Calculations on Sc3MnIn2 (#123) with MACE-MPA-0 (machine-learned potential) yield a c44 of 51.17 GPa, a VRH Poisson's ratio of 0.216, a longitudinal acoustic velocity (polycrystalline average) of 4.245 km s⁻¹, a transverse wave speed c_T in a polycrystalline solid of 2.556 km s⁻¹ and a Debye temperature Θ_D from the average sound velocity of 305.1 K. Calculations on Zn5SeTe4 (#166) with PBEsol yield a c44 of 28.52 GPa, a VRH Poisson's ratio of 0.338, a longitudinal acoustic velocity (polycrystalline average) of 3.777 km s⁻¹, a transverse wave speed c_T in a polycrystalline solid of 1.869 km s⁻¹ and a Debye temperature Θ_D from the average sound velocity of 223.8 K. With PET-OMAD-S (machine-learned potential), we obtain for Pb3SnTe4 (#166) a c44 of 41.87 GPa, a VRH Poisson's ratio of 0.273, a longitudinal acoustic velocity (polycrystalline average) of 2.926 km s⁻¹, a transverse wave speed c_T in a polycrystalline solid of 1.634 km s⁻¹ and a Debye temperature Θ_D from the average sound velocity of 169.2 K. With SevenNet-0 (machine-learned potential), we obtain for kesterite-type MgCu2SnSe4 a c44 of 18.90 GPa, a VRH Poisson's ratio of 0.376, a longitudinal acoustic velocity (polycrystalline average) of 3.688 km s⁻¹, a transverse wave speed c_T in a polycrystalline solid of 1.645 km s⁻¹ and a Debye temperature Θ_D from the average sound velocity of 189.6 K. With SevenNet-0+D3(BJ) (machine-learned potential), we obtain for GeSbSe3 (#148) a c44 of 8.84 GPa and a VRH Poisson's ratio of 0.306. With PET-MAD-S 1.6 (machine-learned potential), we obtain for PtPd2In3 (#123) a c44 of 52.06 GPa, a VRH Poisson's ratio of 0.417, a longitudinal acoustic velocity (polycrystalline average) of 3.498 km s⁻¹, a transverse wave speed c_T in a polycrystalline solid of 1.322 km s⁻¹ and a Debye temperature Θ_D from the average sound velocity of 171.8 K. With MACE-MPA-0 (machine-learned potential), we obtain for Pb3Hf2ZrO9 (#156) a c44 of 50.02 GPa, a VRH Poisson's ratio of 0.299, a longitudinal acoustic velocity (polycrystalline average) of 4.828 km s⁻¹, a transverse wave speed c_T in a polycrystalline solid of 2.586 km s⁻¹ and a Debye temperature Θ_D from the average sound velocity of 349.5 K. With r2SCAN, we obtain for ScYAuAg (#216) a c44 of 23.36 GPa, a VRH Poisson's ratio of 0.384, a longitudinal acoustic velocity (polycrystalline average) of 3.824 km s⁻¹, a transverse wave speed c_T in a polycrystalline solid of 1.661 km s⁻¹ and a Debye temperature Θ_D from the average sound velocity of 200.8 K. Calculations on TaRu2Al3 (#99) with MACE-MPA-0 (machine-learned potential) yield a c44 of 111.5 GPa, a VRH Poisson's ratio of 0.281, a longitudinal acoustic velocity (polycrystalline average) of 6.074 km s⁻¹, a transverse wave speed c_T in a polycrystalline solid of 3.350 km s⁻¹ and a Debye temperature Θ_D from the average sound velocity of 454.3 K. Calculations on Hf3S4Se2 (#157) with MACE-MPA-0+D3(BJ) (machine-learned potential) yield a c44 of 9.67 GPa and a VRH Poisson's ratio of 0.234. With PET-OMat-S (machine-learned potential), we obtain for Cd7S3SeTe3 (#160) a c44 of 12.70 GPa, a VRH Poisson's ratio of 0.341, a longitudinal acoustic velocity (polycrystalline average) of 3.453 km s⁻¹, a transverse wave speed c_T in a polycrystalline solid of 1.698 km s⁻¹ and a Debye temperature Θ_D from the average sound velocity of 181.0 K. Calculations on Ca2PdCuP2 (#187) with MACE-MPA-0 (machine-learned potential) yield a c44 of 34.38 GPa, a VRH Poisson's ratio of 0.285, a longitudinal acoustic velocity (polycrystalline average) of 5.240 km s⁻¹, a transverse wave speed c_T in a polycrystalline solid of 2.876 km s⁻¹ and a Debye temperature Θ_D from the average sound velocity of 354.8 K.